Simulation summary

BSe (boron monoselenide), 2D slab, two layers, parallel, Se over B by MS-B86bl → computed smallest direct gap 3.423 eV